First-principles data

C12H7Br3O [P-1] by r²SCAN+rVV10 -> elastic constant (C45) -3.9 GPa, elastic constant (C46) -0.7 GPa, elastic constant (C56) -1.3 GPa
RbUO3I [P21/m] by r²SCAN shifted to the HSE06 gap + spin-orbit coupling -> refractive index at long wavelengths 2.02, electronic permittivity 4.10, refractive index at 589 nm 2.28, birefringence at long wavelengths 0.183, birefringence at 589 nm 0.504, onset of direct absorption at 1 per μm 2.20 eV
Zr2TiNi2Pd2As4 [Pm] by DFT-r2SCAN -> electrons per atom (filled shells, Zr 4d) 3.1, band centre from the Fermi level (filled shells, Zr 4d) -3.02 eV, electrons per atom (filled shells, Ti 3d) 3.0, band centre from the Fermi level (filled shells, Ti 3d) -2.30 eV, electrons per atom (filled shells, Ni 3d) 8.9, band centre from the Fermi level (filled shells, Ni 3d) -2.13 eV
Mg6Ir [Cmcm] by DFT-r2SCAN -> states at the Fermi level 0.44 per eV per atom